Calculated properties

WC gives Cs$_{3}$LaSc$_{2}$S$_{6}$ in Cm, No. 8 an energy of mixing from CsScS2 and CsLaS2 in the R3m structure of 18.77 meV/atom.